Computed values

an O vacancy holding one H in amorphous Sn-Zn oxide (Sn:Zn = 2:1); HSE06 hybrid DFT (remark: a learned potential made the glass; not checked against measurements; the RPA puts such levels lower in energy; some of its traps are shallow in r2SCAN, and may ionise in a larger cell; at some sites another trap is over 1 eV lower); std. dev. of the charge-state transition level ε(+1/-1) over sites 0.31 eV; spread (1σ) of the +1/-1 defect transition level over sites, once any downhill hop has occurred in each charge state 0.35 eV